Simulation summary

When the aqueous conversion of [Cd(C3H3O4)(H2O)5]⁺ (octahedral, singlet, ligand bound by 1 carboxyl O, protonated at carboxyl O) to [Cd(C3H3O4)(H2O)6]⁺ (pentagonal bipyramidal, singlet, ligand bound by 1 carboxyl O, protonated at carboxyl O) (balanced by liquid water; ligand, in any protonation state: malonate) is calculated with LC-ωPBE-D3(BJ)/SMD//B3LYP-D4 with no outer waters (remark: not checked against measurements), the standard Gibbs free energy change at 25 °C is 27.7 kJ mol⁻¹.

We ran BEEF-vdW on rescaled rev-vdW-DF2 geometries on the Al-terminated Al3Ta(110) surface with one Al atom at 4.0 Å depth replaced by Pd (remark: the same calculation in rev-vdW-DF2 missed its lab check on pure metals) and found that its substitution energy of Pd for Al relative to bulk Pd and bulk Al is 0.47 eV.

We ran r²SCAN ΔSCF on r²SCAN+rVV10 geometries on a surface Si atom (bonded to 4 O, and to N of the adsorbate; 1.0 Å below the adsorbate-free surface's top heavy atom) beside intact adsorbed ZrCp(NMe2)3 on dehydrated a-SiO2 (strained, exposed Si sites, 1.4 free OH nm⁻²) (coverage 0.69 per nm²) (remark: its lab check passed, but had no case like this; one small patch, and a learned potential made the glass; the surface is metastable, as it has a lower form; partly dissociated, with a bond stretched by over 18%; at best metastable, as a reacted form is lower) and found that its Si 2p3/2 binding energy (referenced to the vacuum level of the adsorbate-free surface, calibrated to one measured line) is 108.49 eV, its Si 2p3/2 core-level shift with respect to the substrate line is -0.33 eV, its Si 2p3/2 CLS in the initial-state approximation, relative to the substrate peak is 0.20 eV and its core-hole screening contribution to the Si 2p3/2 BE shift relative to the substrate signal is -0.53 eV.

When the F_{i}–Ti_{Si} center in 4H-carborundum (in its lowest form at each charge) is calculated with r2SCAN meta-GGA (remark: not checked against measurements), the algebraically smallest eigenvalue of P_ij, the elastic dipole tensor, in the +1 charge state with E_F at the valence-band edge (positive if the crystal expands) is 19.0 eV, the middle principal elastic dipole moment at charge +1, Fermi level at VBM (sign convention: positive expands the crystal) is 19.0 eV and the elastic dipole tensor, max. principal value (q = +1, E_F at VBM, > 0 for expansion) is 27.2 eV.

When a Zn atom (bonded to 4 O; 3.91 Å from the defect) at an O vacancy with one H 2.9 Å away (charge -1; as H on metal; the missing O was bonded to 4 Zn; the metals nearest to the vacant site are Zn at 1.1 Å, Zn at 1.6 Å, Zn at 2.2 Å, Zn at 3.2 Å and Zn at 3.3 Å) in a-InGaZnO (In:Ga:Zn = 1:1:4) is calculated with r2SCAN meta-GGA (remark: such values missed their lab check; a learned potential made the glass; metals trap two of the electrons, and in HSE06 such forms are almost never as stable as charge +1; includes a lasting rearrangement of the glass; the sign means little, as η is near 1), the ⁶⁷Zn C_Q is -29.5 MHz and the quadrupole asymmetry parameter η is 0.97.

When the reaction Al(OiPr)* + F* + iPrOH(g) → Al(OiPr)2* + HF(g) at a top Al atom (originally bonded to 3 O and 3 F) on fluorinated α-phase Al2O3(0001) with 15.3 F per square nanometre (1.37 nm² cell) is calculated with rev-vdW-DF2//r²SCAN+rVV10 (remark: not checked against measurements; a state may be metastable), the reaction energy for uptake of the ligand is 0.95 eV.

When HF-mediated Si–Ge bond scission in the SiGe model cluster SiH(GeH3)F-GeH3 in water (3 further explicit waters, etchant at 1 mol/L, associative path) is calculated with LC-ωPBE-D3(BJ)/SMD//B3LYP-D4 (remark: this method missed its lab check; the change with temperature is unreliable; ωB97M-V's barriers for Ge and SiGe are far above those from measured etch rates), the base-10 logarithm of the per-bond Eyring rate in s⁻¹ at 80 °C and an etchant concentration of 1 mol L⁻¹ is -1.7.

We ran transition-state theory on RPBE//r²SCAN+rVV10 on the reaction InCH3(g) + H* → InH(CH3)* (insertion in a surface bond) at a surface N atom on H-covered GaN(000-1) surface (H on three top atoms in four, 1.05 nm² cell) (remark: not checked against measurements) and found that its log10 r (r in s⁻¹ per free site), from the gas phase at 1 Torr and 700 °C is -3.3, its log10 r (r in s⁻¹ per free site), from the gas phase at 1 Torr and 900 °C is -2.3, its log10 r (r in s⁻¹ per free site), from the gas phase at 1 Torr and 1100 °C is -1.5, its log10[k(700 °C)/s⁻¹], starting from the adsorbed state is 6.0 and its log10[k(900 °C)/s⁻¹], starting from the adsorbed state is 7.3.

When an S vacancy with added F near the interface of amorphous HfO2 on monolayer WS2 (1.5 Å into the monolayer WS2 from interface 1) is calculated with r²SCAN+rVV10 (remark: one site in one model; a metastable level in HSE06; the same calculation in HSE06 missed its lab check), the E(0/-1) − E_v, 1L-WS2 is 1.56 eV.

We ran PBEsol ΔSCF on HSE06 geometries on an O atom (bonded to 3 Zr at 2.03 to 2.27 Å; 1.7 Å from the defect's centre; 2.6 Å into the amorphous ZrO2 from the interface) at an O vacancy (charge 0; 4.1 Å into the amorphous ZrO2 from the interface) in a stack of amorphous ZrO2 on amorphous Al2O3 (remark: atoms' shifts narrowly missed their lab check; one small model of the interface; includes a wider rearrangement of the stack) and found that its O 1s chemical shift relative to the same atom in the absence of the defect is -0.04 eV, its O 1s initial-state shift referenced to the same atom without the defect is 0.06 eV and its ΔE_B^final(O 1s), screening term only, vs. the same atom without the defect is -0.10 eV.

We ran r²SCAN + T-matrix and Boltzmann transport on Cr_{Ga} in beta-gallia (octahedral Ga site, charge +1, 2 unpaired electrons, no free-carrier scattering, 1e20 defects/cm³) (remark: this method missed its lab check on dopants that give free carriers; leaves out scattering by the defect's spin or reorientation; the change in the bonds probably reaches beyond the atoms calculated; the longest shear waves are probably too slow) and found that its mode-averaged phonon scattering rate at 1 THz due solely to defect-induced mass disorder is 0.0051 ns⁻¹.

We ran ωB97M-V/C-PCM//B3LYP-D4 on the aqueous cleavage of the Ge-O bond of Ge(GeH3)2(OH)-OGeH3 (a cluster model of germanium's native oxide) by HF with H3O⁺ (3 further explicit waters, etchant at 1 mol/L, its parts already together, direct path with no adduct) (remark: this method missed its lab check) and found that its Gibbs free energy of the reactant complex relative to the separated reactants at 25 °C is 21.7 kJ mol⁻¹, its Gibbs free energy of the transition state (Ge–F formation, Ge–O cleavage, 3 H transfers) relative to the separated reactants at 25 °C is 21.8 kJ mol⁻¹ and its Gibbs energy ΔG of the post-reactive complex relative to the reactants at infinite separation (25 °C) is 1.9 kJ mol⁻¹.